Q: What does DFT (PBEsol) give for a neutral germanium vacancy defect (Vac_{Ge}) (site 6 of 8) in SnGe8Si3 [Cm, monoclinic] (24-atom supercell, referenced to the pure elements) (remark: doubtful: it relaxed to a cell whose proportions differ from the given one's by over 8%)?
A: The formation energy E_f is 2.18 eV.

Task: estimate the DFT (PBEsol) result for a neutral gallium interstitial (Ga_{i}) in ordered In0.5Ga0.5BP2 [Amm2, orthorhombic] (32-atom supercell, referenced to the pure elements).
Answer: formation energy E_f 2.78 eV